Computed values

amorphous In-Ga oxide (In:Ga = 2:1), O atom (bonded to 2 In and 1 Ga; 3.19 Å from the defect) at an O vacancy holding one H (charge -1; as H on metal; the missing O was bonded to 2 In and 1 Ga; nearest metals In at 1.4 Å, In at 1.9 Å, Ga at 2.2 Å, In at 3.4 Å and In at 3.4 Å) | LAK on r2SCAN geometries (remark: such values missed their lab check; a learned potential made the glass; metals trap two of the electrons, and in HSE06 such forms are almost never as stable as charge +1) | ¹⁷O NMR quadrupolar coupling parameter C_Q 3.64 MHz
amorphous silicon oxycarbide with 9% C and no H (modelled as Si42C10O64), reaction Si-C + NH3 → Si-NH2 + H-C of one molecule with one Si-C bond, at one 1.96 Å bond picked for a low product, with the attacked Si bonded to 3 O and 1 C, and the leaving C to 4 Si at angles of 105°, 106° and 127° to the bond | r2SCAN+rVV10 (remark: barely checked against measurements; the glass is a bond-switching model; other bonds change too; probably about 0.2 eV too low, to judge by coupled cluster on molecules; the highest of 3 saddles; includes the molecule's move from another atom, where it may react more easily; a higher saddle may lie on the way) | transition-state energy above the molecule's lowest state beside the bond 2.20 eV
gas-phase DEA channel TeH(CH=CH2) + e⁻ → TeH⁻ + C2H3 | ωB97M-V//ωB97X-D3(BJ) (remark: not checked against measurements) | thermochemical reaction threshold ΔE(0 K) 0.58 eV
2H-MoSe2 in P6_3/mmc, no. 194, hydrogen incorporated on the selenium sublattice | r2SCAN+rVV10 with HSE06 band edges (remark: this method missed its lab check on levels) | zero-phonon transition energy for hole capture by the q = -1 defect 0.85 eV | relaxation energy for hole capture in charge state -1 0.06 eV | luminescence band width at 300 K for capture of a hole by the defect with charge -1 0.14 eV
Cu(100), with half a layer of Cl in fourfold hollows (c(2×2)), surface Cl atom (bonded to 4 Cu; level with the surface's top heavy atom; one of 8 alike) | r2SCAN+rVV10 | bonded Cl–Cu distance 2.43 Å
CH2CHCH* + O* -> CH2CHC* + OH* on Ru (0001) | r2SCAN+rVV10//rev-vdW-DF2 (remark: not checked against measurements) | reaction energy with each species adsorbed separately 0.41 eV
Ir3Si in I4/mcm, no. 140 | r2SCAN+rVV10//rev-vdW-DF2 (remark: not checked against measurements) | G_f at 200 °C (harmonic phonon calculation) -0.397 eV per atom | G_f at 300 °C (harmonic phonon calculation) -0.397 eV per atom | G_f at 400 °C (harmonic phonon calculation) -0.397 eV per atom
Σ9 (111)/(-1-15)[1-10] asymmetric tilt grain boundary in rock-salt TiN | PBEsol + Landauer transport (remark: the same calculation in r2SCAN missed its lab check on pure metals' clean boundaries; a lower structure may exist) | ASR (area-specific resistance) 1.72 fΩ m² | average electron reflection coefficient, incident from the (111) grain 69.9 % | average electron reflection coefficient, incident from the (-1-15) grain 66.3 % | areal Landauer conductance 0.3969 ×10¹⁵ S/m²
TaH2Cp2 adsorbed on Si-terminated TaSi2(10-12) | r2SCAN+rVV10//rev-vdW-DF2 (remark: the same calculation in rev-vdW-DF2 missed its lab check) | E_f [reference phases: Ta(s), CH4(g), H2(g)] 9.99 eV
clean Mo(110) surface, Cl atom (in Cl3Si; bonded to Si, and to Mo of the surface) of the adsorbed product of the step SiCl4 → SiCl3* + Cl*, surface coverage 0.89 nm⁻² | r2SCAN+rVV10 (remark: the product may have lower forms) | bonded Cl–Si distance 2.18 Å | Cl–Mo bond length to the surface 2.63 Å | height z (z = 0 at the top heavy atom of the adsorbate-free surface) 2.7 Å
an O vacancy near the interface of amorphous HfO2 on amorphous InGaZn4O7, 4.0 Å into the amorphous InGaZn4O7 from interface 1, at a site bonded to 1 In + 3 Zn, Fermi level at the VBM of amorphous InGaZn4O7, against O2 molecules | r2SCAN (remark: one site in one model; a nearby site is lower; a lower state of another sort isn't counted; not converged with the cell's size; a lower structure may be missing; not checked against measurements) | formation energy, charge state +2 0.60 eV
one Al atom on free-standing graphene with a 21.8° tilt boundary of pentagons and heptagons | HSE06+rVV10 on r2SCAN+rVV10 geometries (remark: the same calculation in r2SCAN+rVV10 missed its lab check) | binding energy at the global-minimum site with respect to the free atom, positive if bound 1.95 eV | energy at the top of the pass-through barrier, relative to the atom far from the sheet 3.69 eV | energy of the most strongly bound site measured from the adatom state on the pristine sheet -0.81 eV | energy change from an adatom on the pristine sheet to the transition state for crossing the sheet 4.82 eV